Calculated properties

We ran PET-OMAD-S (machine-learned potential) on Ti2NCl (P-6m2) and found that its shear modulus (Hill average) is 108.8 GPa, its Young's modulus (Hill average) is 259.7 GPa, its elastic constant C11 is 285.2 GPa, its elastic constant C12 is 59.93 GPa, its elastic constant C13 is 82.80 GPa and its elastic constant C33 is 250.7 GPa.
When the (010) surface of BeNi3Al2 (Cmmm) (12.0 Å film) is calculated with DFT-PBE, the work function is 4.63 eV.
When the (100) facet of Fe6Mn (C2/m) (13.1 Å film) is calculated with BLYP, the density of states within about 0.2 eV of the Fermi level is 1.064 states/eV per atom, the spin polarisation near the Fermi level is 21.88 % and the largest spin moment on one atom is 2.760 μB.
When a sheet of B2CTe (P3m1) (1 layer) is calculated with DFT (LDA), the energy of formation is 0.87 eV/atom.
We ran rev-vdW-DF2 on ordered Na0.5Li0.5Cl (P4/mmm) and found that its volume is 20.0 Å³/atom.
We ran DFT-PBE on a neutral Sn-on-Pb antisite defect in a sheet of PbSi3C3Sn (32-atom cell) (remark: doubtful) and found that its work function is 4.22 eV.
We ran DFT-PBEsol on MgCd2Zn3O6 (Cm) and found that its longitudinal speed of sound in a polycrystal is 5.330 km/s, its transverse speed of sound in a polycrystal is 2.278 km/s and its elastic Debye temperature is 325.1 K.
We ran DFT-PBE on Zn3STe2 (Cm) and found that its lattice constant a is 7.268 Å, its lattice constant b is 12.60 Å, its lattice constant c is 7.267 Å, its density is 5.114 g/cm³, its mean distance to the nearest neighbour is 2.487 Å and its β of the conventional cell is 109.3 °.
When ZnSnAsP (Cc) is calculated with DFT-r2SCAN, the bulk modulus is 68 GPa.
We ran SevenNet-l3i5 (machine-learned potential) on a neutral P vacancy (site 3 of 5) in ordered In0.6Al0.4P (Cm) (30-atom cell, from the pure elements) and found that its defect formation energy is 3.90 eV.
When the (10-10) facet of NiRu (R-3m) (4.5 Å film) is calculated with DFT-PBE, the surface energy is 2.49 J/m2.
We ran DFT-r2SCAN on a Sb-for-Mn substitution (site 2 of 2) in Mn3Ca2O8 (C2/m) (1 in 6) (remark: doubtful: the moment doesn't fit the electron count, so bands are partly filled on this k-mesh) and found that its net spin moment of the cell is 14.49 μB and its largest spin moment on one atom is 2.966 μB.